First-principles data

tetragonal CsO4I (space group I41/amd) was studied in MACE-MPA-0 (machine-learned potential), where its E_form equals -0.93 eV per atom.
Within DFT-PBEsol, monoclinic Ta2CrS5Se (space group Cm) (remark: doubtful: it includes the strain energy of another functional's geometry) is found to have an E_form of -0.99 eV per atom.